At the r2SCAN level, Sr₉In₃O₂ (P3̄m1) shows a magnetization M of 0.00 μB/atom.
At the r2SCAN+rVV10 with HSE06 band edges level, cubic Xe(111) on orthorhombic Ag₃PS₄(010) shows a valence band offset ΔEv (positive if lower in Ag₃PS₄) of -1.99 eV and a conduction band offset ΔEc (positive if lower in Ag₃PS₄) of 2.68 eV.
According to r2SCAN+rVV10 with HSE06 band edges, orthorhombic CsPbBr₃(010) with a face-centered cubic Pt(110) overlayer (remark: this method failed a lab check: a barrier's change between two metals on one substrate) has a φBp of 0.600 eV.
At the r2SCAN level, Ca₂Pt₅Be₄ (Fmmm) shows a B0 of 120 GPa.
At the r2SCAN+rVV10 with HSE06 band edges level, tetragonal SnF₄(001) with a face-centered cubic Au(100) overlayer, fit 2 (remark: this method failed a lab check: a barrier's change between two metals on one substrate) shows a φBn of -0.0496 eV and a φBp of 5.59 eV.
According to r2SCAN, Ca₂NH (calcium nitride hydride) (Fd3̄m) has a shear modulus G of 44 GPa and a Young's modulus of 105 GPa.
According to HSE06 + SOC, the GaAsP (18.75% P)–In₀.₁₈₇₅Al₀.₈₁₂₅As₀.₀₆₂₅P₀.₉₃₇₅ heterointerface grown on GaAs(001) has a conduction band offset ΔEc (positive if lower in GaAs₀.₈₁₂₅P₀.₁₈₇₅) of -0.241 eV, a valence band offset ΔEv (positive if lower in In₀.₁₈₇₅Al₀.₈₁₂₅As₀.₀₆₂₅P₀.₉₃₇₅) of 0.765 eV, a calculated energy gap of GaAs₀.₈₁₂₅P₀.₁₈₇₅ of 1.46 eV and a calculated energy gap of In₀.₁₈₇₅Al₀.₈₁₂₅As₀.₀₆₂₅P₀.₉₃₇₅ of 1.98 eV.
According to r2SCAN+rVV10, W5Si3-type V₅Si₃(100) on a cubic GaN(110) substrate has a shortest nearest-neighbour distance across the interface of 1.91 Å and an interfacial dipole shift of -0.855 eV.
At the r2SCAN+rVV10 level, cubic NaCl(110) on a tetragonal BaHI(001) substrate shows a work of separation of 0.184 J/m2, a shortest nearest-neighbour distance across the interface of 3.08 Å and an interfacial dipole shift of -0.736 eV.
According to r2SCAN+rVV10 with HSE06 band edges, cubic ZnTe(111)B on trigonal Ge₂Sb₂Te₅(0001) has a valence band offset ΔEv (positive if lower in Ge₂Sb₂Te₅) of 0.320 eV and a conduction band offset ΔEc (positive if lower in Ge₂Sb₂Te₅) of 2.02 eV.
According to r2SCAN+rVV10, hexagonal NbN(101̄0) on a face-centered cubic Al(111) substrate has a work of separation of 1.92 J/m2, a shortest nearest-neighbour distance across the interface of 1.89 Å and a contact potential difference V_CPD of 1.51 eV.
According to r2SCAN+rVV10, face-centered cubic Pb(110) on an orthorhombic AlGaN₂(100) [wurtzite (11-20)] substrate, fit 3 has a shortest nearest-neighbour distance across the interface of 2.42 Å and an interfacial dipole shift of -0.696 eV.
According to r2SCAN+rVV10, cubic TiN(100) on a cubic perovskite RbCaF₃(100) substrate has a shortest nearest-neighbour distance across the interface of 2.33 Å and an interfacial dipole shift of 2.18 eV.
According to r2SCAN, Al5MoO9 (P-3) has an enthalpy of formation of -3.06 eV per atom.
According to HSEsol, Be3Ga8GeSi2B2As16 (P-4) has a calculated band gap of 1.43 eV.
According to r2SCAN+rVV10, TiO₂(110) [P4₂/mnm] on a tetragonal NiF₂(110) substrate, fit 2 has a work of separation of 1.91 J/m2, a shortest nearest-neighbour distance across the interface of 1.97 Å and an interfacial dipole shift of -0.718 eV.
At the r2SCAN+rVV10 with HSE06 band edges level, rhombohedral Ga₂O₃(0001) on monoclinic Ga₄GeO₈(201̄) shows a valence band offset ΔEv (positive if lower in Ga₄GeO₈) of 2.74 eV and a conduction band offset ΔEc (positive if lower in Ga₄GeO₈) of 3.13 eV.
At the r2SCAN+rVV10 level, hexagonal Ti(101̄1) on a cubic SiGe(110) substrate shows a shortest nearest-neighbour distance across the interface of 2.42 Å and an interfacial dipole shift of -0.782 eV.
At the r2SCAN with hybrid band edges level, Ga₀.₈Zr₀.₂O₁.₆/GaN (remark: a learned potential made the glass; this method failed a lab check: barrier for electrons) shows a conduction band offset (CBO, Ga₀.₈Zr₀.₂O₁.₆ relative to GaN) of 0.694 eV.
According to r2SCAN, NbW₉ (R3̄m) has a D_calc of 18.05 g/cm^3, an energy relative to the most stable decomposition products of 1 meV per atom, a cohesive energy (E_coh) of 7.84 eV per atom and a DOS at EF of 0.35 per eV per atom.
At the r2SCAN+rVV10 level, Pu2C3-type Y₂C₃(100) on a cubic BaO(100) substrate shows a shortest nearest-neighbour distance across the interface of 2.20 Å and an interfacial dipole shift of 2.03 eV.
According to r2SCAN+rVV10, the interface between Sc(0001) and Sc₂O₃(110) (remark: this method failed a lab check: a work of adhesion's change between two substrates) has a work of separation of 1.99 J/m2, a Wad (capped at 2γ_metal) of 1.99 J/m2 and a Young's contact angle of 71.0 °.
According to r2SCAN+rVV10, the Os(101̄0)–InSe monolayer interface (remark: the sheet didn't stay whole) has an unrelaxed W_sep of 3.50 J/m2, a monolayer–substrate separation of 1.93 Å, a contact work function of 5.12 eV and a ΔE_vac on adding the sheet of -0.0663 eV.
At the r2SCAN+rVV10 level, cubic SrF₂(110) on a cubic CuI(110) substrate shows a work of separation of 0.445 J/m2, a shortest nearest-neighbour distance across the interface of 2.09 Å and an interfacial dipole shift of -1.36 eV.
At the r2SCAN+rVV10 level, trigonal HfS₂(0001) on a rhombohedral B₆As(0001) substrate shows a work of separation of 1.21 J/m2, a shortest nearest-neighbour distance across the interface of 1.91 Å and an interfacial dipole shift of 1.30 eV.
At the r2SCAN+rVV10 with HSE06 band edges level, the TaN(100)–ZrSe₃ monolayer interface (remark: the sheet didn't stay whole; this method failed a lab check: a barrier's change between two contacts, against spectra) shows a φBn of 0.261 eV and a φBp of 0.963 eV.
At the r2SCAN level, Y₄RuAs₃ (Pm3̄m) shows a largest atomic magnetic moment of 0.92 Bohr magnetons, a saturation magnetisation μ_0M_s of 0.06 T, a magnitude of the spin polarisation of the Fermi-level density of states of 99 % and an energy of the lowest non-ferromagnetic order relative to the ferromagnetic state of 14 meV per magnetic atom.
According to PBEsol, Li2TaIr4Al (P4/mmm) has an enthalpy of formation of -0.58 eV per atom.
According to evGW0 from r2SCAN, LaYScAlO6 (P-1) has a smallest direct gap from eigenvalue self-consistent GW0 of 8.16 eV.
According to r2SCAN+rVV10, Tl₂Cd₅Te₃F₆ (I4̄m2) has an enthalpy of formation of -1.58 eV per atom.
At the r2SCAN+rVV10 level, F-43m BeTe(110) on Pmc21 AlInN2(100) [wurtzite (11-20)] shows a work of separation of 1.38 J/m2, a shortest nearest-neighbour distance across the interface of 1.53 Å and an interfacial dipole shift of 0.632 eV.
According to r2SCAN+rVV10 with HSE06 band edges, P63/mmc BN(0001) on F-43m BeS(111)A, fit 2 has a valence band offset ΔEv (positive if lower in BeS) of -1.06 eV and a conduction band offset ΔEc (positive if lower in BeS) of 0.379 eV.